Calculated properties

## rhombohedral CaNi₃ (#166)
DFT (PBEsol) results
density: 6.46 g/cm³
DOS at EF: 0.82 per eV per atom

## orthorhombic GdYF₆ (#26)
DFT (r2SCAN) results
density: 6.10 g/cm³
formation energy ΔEcp relative to the most competing phases: 2 meV atom⁻¹
crystal binding energy relative to isolated atoms: 6.12 eV atom⁻¹

## tetragonal CaBe₂Si₂ (#139)
DFT (r2SCAN) results
density: 2.52 g/cm³
crystal binding energy relative to isolated atoms: 4.06 eV atom⁻¹
DOS at EF: 0.186 per eV per atom

## orthorhombic titanium monohydride (#66)
DFT (PBEsol) results
density: 4.28 g/cm³
DOS at EF: 0.67 per eV per atom

## triclinic NaMoO₂ (#2)
r2SCAN+U results
density: 5.93 g/cm³

## monoclinic KLaMg₄As₄ (#15)
DFT (r2SCAN) results
density: 3.81 g/cm³
crystal binding energy relative to isolated atoms: 3.35 eV atom⁻¹

## hexagonal LaZnAs (#194)
DFT (PBE) results
density: 6.77 g/cm³
formation energy ΔEcp relative to the most competing phases: 215 meV atom⁻¹
crystal binding energy relative to isolated atoms: 3.60 eV atom⁻¹
DOS at EF: 0.28 per eV per atom

## rhombohedral potassium oxide (#166)
vdW-DF3-opt2 results
density: 2.24 g/cm³
formation energy ΔEcp relative to the most competing phases: 62 meV atom⁻¹
experiment: K2O (cubic, Fm-3m): density 2.32 g/cm³ (293 K, listed as specific gravity)

## orthorhombic Si₃B₄O₁₂ (#36)
DFT (r2SCAN) results
density: 1.18 g/cm³
formation energy ΔEcp relative to the most competing phases: 42 meV atom⁻¹
crystal binding energy relative to isolated atoms: 6.56 eV atom⁻¹

## NaSr4B3N6 (Im-3m)
DFT (r2SCAN) results
density: 3.80 g/cm³
formation energy ΔEcp relative to the most competing phases: -66 meV atom⁻¹
crystal binding energy relative to isolated atoms: 5.22 eV atom⁻¹
experiment: density 3.754 g/cm³ (cubic, calculated from X-ray cell)

## Mn2Co4SbAs (R-3m)
DFT (r2SCAN) results
density: 8.96 g/cm³
formation energy ΔEcp relative to the most competing phases: 44 meV atom⁻¹
crystal binding energy relative to isolated atoms: 4.01 eV atom⁻¹
DOS at EF: 0.23 per eV per atom

## rhombohedral AsCl₆ (#166)
r2SCAN+D4 results
density: 2.42 g/cm³

## AgPbAuS2 (C2/c)
r2SCAN+rVV10 results
density: 8.13 g/cm³
crystal binding energy relative to isolated atoms: 3.55 eV atom⁻¹

## Heusler DyPd₂Sn
DFT (PBE) results
density: 10.47 g/cm³
formation energy ΔEcp relative to the most competing phases: -19 meV atom⁻¹
DOS at EF: 0.51 per eV per atom

## rhombohedral Pb₃WO₆ (#146)
r2SCAN+rVV10 results
density: 9.76 g/cm³
crystal binding energy relative to isolated atoms: 5.21 eV atom⁻¹

## tetragonal VRh₂Zn (#139)
DFT (r2SCAN) results
density: 10.01 g/cm³
crystal binding energy relative to isolated atoms: 4.74 eV atom⁻¹
DOS at EF: 0.439 per eV per atom

## O'3-NaNiO2 (C2/m)
r2SCAN+U results
density: 4.84 g/cm³
formation energy ΔEcp relative to the most competing phases: 18 meV atom⁻¹
DOS at EF: 0.08 per eV per atom
experiment: density 4.72 g/cm³ (monoclinic low-temperature form)

## tetragonal BaMnI₄ (#141)
r2SCAN+U results
density: 3.96 g/cm³
formation energy ΔEcp relative to the most competing phases: 45 meV atom⁻¹

## Cs2Zn3GaP4 (C222)
DFT (r2SCAN) results
density: 4.51 g/cm³
formation energy ΔEcp relative to the most competing phases: 37 meV atom⁻¹
crystal binding energy relative to isolated atoms: 2.68 eV atom⁻¹
DOS at EF: 0.28 per eV per atom

## monoclinic KNaSi₈ (#6)
r2SCAN+rVV10 results
density: 2.25 g/cm³
formation energy ΔEcp relative to the most competing phases: 55 meV atom⁻¹
crystal binding energy relative to isolated atoms: 4.06 eV atom⁻¹
DOS at EF: 0.25 per eV per atom

## rhombohedral CsMnBr₄ (#148)
r2SCAN+U results
density: 3.97 g/cm³
formation energy ΔEcp relative to the most competing phases: 71 meV atom⁻¹

## monoclinic La₂Ni₂O₅ (#15)
DFT (r2SCAN) results
density: 6.96 g/cm³
formation energy ΔEcp relative to the most competing phases: 28 meV atom⁻¹
crystal binding energy relative to isolated atoms: 6.03 eV atom⁻¹

## Li4Pd3O8 (P4332), no spin
DFT (r2SCAN) results
density: 5.36 g/cm³
crystal binding energy relative to isolated atoms: 3.95 eV atom⁻¹

## LiEuGaS3 (C2/m)
DFT (r2SCAN) results
density: 3.27 g/cm³
formation energy ΔEcp relative to the most competing phases: 193 meV atom⁻¹
crystal binding energy relative to isolated atoms: 4.00 eV atom⁻¹